Calculated properties

Within r²SCAN+U, H3 O16 P4 V2 (No. 1) is found to have a mean Bader charge (V) of 2.43 e, a mean Bader charge (H) of 0.68 e, a mean Bader charge (P) of 3.90 e and a mean Bader charge (O) of -1.41 e.
Within DFT-r2SCAN, C2 Mn5 (No. 15) is found to have a mean Bader charge (Mn) of 0.61 e and a mean Bader charge (C) of -1.51 e.
F4 H2 Np1 (No. 10) was studied in r²SCAN+rVV10, where its mean Bader charge (Np) equals 2.82 e, its mean Bader charge (H) equals 0.01 e and its mean Bader charge (F) equals -0.71 e.
Sc8Rh (I4/mmm) was studied in DFT-r2SCAN, where its mean Bader charge (Rh) equals -3.23 e.
Within DFT-r2SCAN, Cr6GaAl (Pm-3) is found to have a mean Bader charge (Cr) of 0.10 e, a mean Bader charge (Ga) of -0.79 e and a mean Bader charge (Al) of 0.16 e.
Within DFT-r2SCAN, Ru6 Sc5 Sn1 (No. 65) is found to have a mean Bader charge (Sc) of 1.50 e, a mean Bader charge (Ru) of -1.30 e and a mean Bader charge (Sn) of 0.29 e.
As2 Ba1 Bi1 (No. 12) was studied in r²SCAN+rVV10, where its mean Bader charge (Ba) equals 1.32 e, its mean Bader charge (Bi) equals 0.13 e and its mean Bader charge (As) equals -0.73 e.
Sc2RhCu (Fm-3m) was studied in DFT-r2SCAN, where its mean Bader charge (Sc) equals 1.54 e, its mean Bader charge (Rh) equals -2.00 e and its mean Bader charge (Cu) equals -1.08 e.
Au1 Ga2 Mn1 Rh4 (No. 123) was studied in DFT-r2SCAN, where its mean Bader charge (Mn) equals 0.89 e, its mean Bader charge (Rh) equals -0.44 e, its mean Bader charge (Au) equals -0.33 e and its mean Bader charge (Ga) equals 0.60 e.
Within DFT-r2SCAN, Mn2Pt4Cu3 (C2/m) is found to have a mean Bader charge (Mn) of 1.02 e, a mean Bader charge (Pt) of -0.67 e and a mean Bader charge (Cu) of 0.22 e.
Within r²SCAN+rVV10, C3H12Ga2N2Se7 (No. 4) is found to have a mean Bader charge (N) of -1.13 e, a mean Bader charge (H) of 0.26 e, a mean Bader charge (Ga) of 1.06 e, a mean Bader charge (C) of 0.19 e and a mean Bader charge (Se) of -0.51 e.
Mg1 Mo1 O6 Sc2 (No. 1) was studied in r²SCAN+U, where its mean Bader charge (Mg) equals 1.76 e, its mean Bader charge (Sc) equals 2.10 e, its mean Bader charge (Mo) equals 2.32 e and its mean Bader charge (O) equals -1.38 e.
Within DFT-r2SCAN, Pd1 S10 Ti5 (No. 2) is found to have a mean Bader charge (Pd) of 0.42 e, a mean Bader charge (Ti) of 1.82 e and a mean Bader charge (S) of -0.95 e.
Pb3 Te6 Tl2 U1 (No. 12) was studied in r²SCAN+rVV10, where its mean Bader charge (Tl) equals 0.43 e, its mean Bader charge (Pb) equals 0.78 e, its mean Bader charge (U) equals 1.75 e and its mean Bader charge (Te) equals -0.82 e.
Within r²SCAN+U+rVV10, Cl8 Co1 Mg3 (No. 166) is found to have a mean Bader charge (Mg) of 1.74 e, a mean Bader charge (Co) of 1.27 e and a mean Bader charge (Cl) of -0.81 e.
F7 Os1 Pb1 (No. 2) was studied in r²SCAN+rVV10, where its mean Bader charge (Pb) equals 1.67 e, its mean Bader charge (Os) equals 2.77 e and its mean Bader charge (F) equals -0.63 e.